Simulation summary

We ran harmonic transition-state theory on rev-vdW-DF2 on the decomposition of surface-bound CH3OH to surface-bound CH3O and H on Mo(110) with 4.5 coadsorbed N(CH3)2 per nm² (1.12 nm² of surface per periodic cell) (remark: this method missed its lab check on clean surfaces' barriers; the layer rearranges into a higher form than its reference, and a lower one may exist; any barrier to entering the layer is left out) and found that its log10 of the reactive sticking coefficient at 300 °C, neglecting site blocking by the layer is -2.4.
We ran harmonic transition-state theory on r²SCAN+rVV10//rev-vdW-DF2 on the reaction N2H4* → 2 NH2* on Ru(10-15) precovered with 1.2 dmpd per nm² (1.69 nm² cell, dmpd: 2,4-dimethylpentadienyl) (remark: the same calculation in rev-vdW-DF2 missed its lab check on clean surfaces' barriers; any barrier to entering the layer is left out) and found that its log10 of the reactive sticking coefficient at 300 °C, neglecting site blocking by the layer is 0.0.